compound & symmetry & functional & remark & E_form [eV per atom] \\
\hline
Ba2TiSnO6 & Pmm2 & r2SCAN & doubtful: it includes the strain energy of another functional's geometry & -2.95 \\
Cd4SnS3Te2 & I4mm & LDA & - & -0.41 \\
RuCo2Ni2Si10 & R3m & PET-OMat-S (machine-learned potential) & - & -0.39 \\
InSc2N3 & I4/mmm & PBEsol & - & -1.32 \\
Sn4GeS3Te2 & R3m & PET-OMAD-S (machine-learned potential) & - & -0.32 \\
ordered In0.25Al0.75N & P3m1 & PET-MAD-S 1.6 (machine-learned potential) & - & -1.18 \\
Mg2GeSiN4 & Pc & PBEsol & - & -0.97 \\
Heusler MnNi2Sb & - & MACE-MPA-0 (machine-learned potential) & - & -0.14 \\
YScGa4N6 & Cm & LDA & doubtful: it includes the strain energy of another functional's geometry & -1.06 \\
V2Se5 & I4/mmm & LAK & doubtful: it includes the strain energy of another functional's geometry & -0.13 \\
Ca3Cu8 & Im-3m & r2SCAN & - & -0.08 \\
HFeSe2 & Cmcm & LDA & doubtful & -0.12 \\
ScB5N6 & P3m1 & MACE-MPA-0 (machine-learned potential) & - & -0.96 \\
RuAl2 & I4/mmm & PET-OMat-S (machine-learned potential) & - & -0.68 \\
HfGeO4 & P-4m2 & LDA & - & -2.71 \\
Ag2CdGeSe4 & Aem2 & PBE+D3(BJ) & - & -0.23 \\